Calculated properties

compound, symmetry, system, method, result
Si₃N₄, -, "N knock-on, β-phase Si₃N₄, primary knock-on atom off the C_3 axes, 3-fold coordinated by Si, 182-atom simulation cell at 0 K, launched in the [-0.03 -0.1 0.13 1] direction, 60° from head-on with a bonded neighbour, aimed to miss the Si atom 3.4 Å ahead by 0.3 Å", r2SCAN molecular dynamics, maximum displacement of the primary knock-on atom after a recoil of 35.7 eV 2.33 Å; maximum displacement of the primary knock-on atom after a recoil of 42.8 eV 2.40 Å; maximum displacement of the primary knock-on atom after a recoil of 51.4 eV 2.95 Å; maximum displacement of the primary knock-on atom after a recoil of 56.3 eV 3.45 Å; maximum displacement of the primary knock-on atom after a recoil of 61.6 eV 3.80 Å
Al2O3, -, "recoiling O atom, corundum structure, bonded to 4 Al, 190-atom cell at 0 K, kicked along [-0.57 1 -0.43 -0.25], 48° from pointing at a bonded neighbour, on a line that passes 1.1 Å from the O atom 4.5 Å ahead", r2SCAN molecular dynamics, maximum displacement of the primary knock-on atom after a recoil of 32.6 eV 4.47 Å; maximum displacement of the primary knock-on atom after a recoil of 35.7 eV 4.75 Å
SiO₂, -, "O knock-on, low-quartz structure, supercell of 180 atoms at 0 K, struck atom bound to 2 Si and launched along [-0.02 0.02 0.01 -1], 43° from the vector to one of them, Si at forward distance 1.2 Å and lateral offset 1.1 Å", r2SCAN molecular dynamics, maximum displacement of the primary knock-on atom after a recoil of 11.9 eV 1.75 Å; maximum displacement of the primary knock-on atom after a recoil of 14.3 eV 2.00 Å; maximum displacement of the primary knock-on atom after a recoil of 17.2 eV 2.39 Å; maximum displacement of the primary knock-on atom after a recoil of 20.6 eV 3.17 Å; maximum displacement of the primary knock-on atom after a recoil of 22.6 eV 4.10 Å; maximum displacement of the primary knock-on atom after a recoil of 24.8 eV 5.02 Å
cubic magnesium oxide (MgO), No. 225, "Mg knock-on, T = 0 K, 184 atoms, CN = 6 (O), initial velocity along [0.39 -0.47 -1], 32° off the PKA→bonded neighbor vector, impact parameter b = 1.1 Å to O 1.8 Å ahead", r2SCAN molecular dynamics, maximum displacement of the primary knock-on atom after a recoil of 11.9 eV 1.49 Å; maximum displacement of the primary knock-on atom after a recoil of 14.3 eV 1.68 Å; maximum displacement of the primary knock-on atom after a recoil of 17.2 eV 1.85 Å; maximum displacement of the primary knock-on atom after a recoil of 20.6 eV 2.00 Å; maximum displacement of the primary knock-on atom after a recoil of 24.8 eV 2.15 Å; maximum displacement of the primary knock-on atom after a recoil of 29.7 eV 2.29 Å
hexagonal SiC, No. 186, "C knock-on, primary knock-on atom with 4 bonds to Si on one of the crystallographically distinct 4H sites, supercell of 192 atoms at 0 K, launched in the [-0.03 -0.97 1 0.8] direction, 57° from head-on to a bonded atom, along a line missing the silicon atom 4.1 Å ahead by 1.6 Å", r2SCAN molecular dynamics, maximum displacement of the primary knock-on atom after a recoil of 11.9 eV 1.60 Å; maximum displacement of the primary knock-on atom after a recoil of 14.3 eV 1.90 Å; maximum displacement of the primary knock-on atom after a recoil of 17.2 eV 2.50 Å; maximum displacement of the primary knock-on atom after a recoil of 20.6 eV 3.27 Å; maximum displacement of the primary knock-on atom after a recoil of 22.6 eV 4.37 Å; maximum displacement of the primary knock-on atom after a recoil of 24.8 eV 5.16 Å
cubic Si, No. 227, "Si knock-on, T = 0 K, 144 atoms, CN = 4 (Si), initial velocity along [1 0.31 -0.38], 56° off the PKA→bonded neighbor vector, impact parameter b = 0.2 Å to Si 4.5 Å ahead", r2SCAN molecular dynamics, maximum displacement of the primary knock-on atom after a recoil of 6.91 eV 1.99 Å; maximum displacement of the primary knock-on atom after a recoil of 8.29 eV 2.33 Å; maximum displacement of the primary knock-on atom after a recoil of 9.95 eV 2.62 Å; maximum displacement of the primary knock-on atom after a recoil of 11.9 eV 2.83 Å; maximum displacement of the primary knock-on atom after a recoil of 14.3 eV 3.05 Å; maximum displacement of the primary knock-on atom after a recoil of 15.7 eV 3.19 Å
cubic ordered Si₀.₅Ge₀.₅, No. 216, "Si knock-on, PKA bonded to 4 Ge, 144-atom supercell, T = 0 K, recoil about 3° off [1̄1̄1̄] and 68° from the direction to a bonded neighbor, impact parameter 2.1 Å with the Ge atom 4.1 Å ahead", r2SCAN molecular dynamics, maximum displacement of the primary knock-on atom after a recoil of 6.91 eV 2.64 Å; maximum displacement of the primary knock-on atom after a recoil of 8.29 eV 3.10 Å; maximum displacement of the primary knock-on atom after a recoil of 9.09 eV 3.44 Å; maximum displacement of the primary knock-on atom after a recoil of 9.95 eV 5.06 Å
cubic gallium arsenide (GaAs), No. 216, "As knock-on, T = 0 K, 144 atoms, CN = 4 (Ga), initial velocity along [-0.2 -1 -0.57], 29° off the PKA→bonded neighbor vector, impact parameter b = 1.2 Å to Ga 2.1 Å ahead", r2SCAN molecular dynamics, maximum displacement of the primary knock-on atom after a recoil of 6.91 eV 1.26 Å; maximum displacement of the primary knock-on atom after a recoil of 8.29 eV 1.49 Å; maximum displacement of the primary knock-on atom after a recoil of 9.95 eV 1.81 Å; maximum displacement of the primary knock-on atom after a recoil of 11.9 eV 2.21 Å; maximum displacement of the primary knock-on atom after a recoil of 14.3 eV 2.57 Å; maximum displacement of the primary knock-on atom after a recoil of 17.2 eV 2.83 Å